Calculated properties

rev-vdW-DF2 predicts that incoming B atom adsorbed on Mo(110) with 23.2 B per nm² already on the surface (supercell area of 1.12 nm²) (remark: this method missed its lab check on clean surfaces) has an energy of formation from BH3(g) and H2(g) of -1.86 eV and a shift in adsorption energy vs. the clean surface (positive if weaker) of -0.89 eV.
r2SCAN predicts that amorphous Ga-Zn-O (Ga:Zn = 1:2) containing one interstitial O2 molecule (for EF at the CB minimum and a reservoir of O2 gas, at the edge of a void where it settles at charge 0 as triplet O2, one O having zero metal coordination and its partner attached to Zn at 2.48 Å) (remark: a learned potential made the glass; not checked against measurements, and a related check on crystals missed; without dispersion; one site in one model) has an E_f (q = -1) of -0.49 eV.